| crystal | space group | system | functional | remark | result |
|---|---|---|---|---|---|
| Sc2InN3 | C2/c | - | PBEsol | - | lowest optical phonon at the zone centre (negative if imaginary) 132.7 cm⁻¹; mean lattice thermal conductivity at 300 K 10.36 W/(m K); mean lattice thermal conductivity at 300 K with a single isotope of each element 10.37 W/(m K) |
| Na3LiSr2O4 | Cm | +2% biaxial strain in the (100) plane | PBEsol | without LO-TO splitting | highest zone-center phonon 450 cm-1 |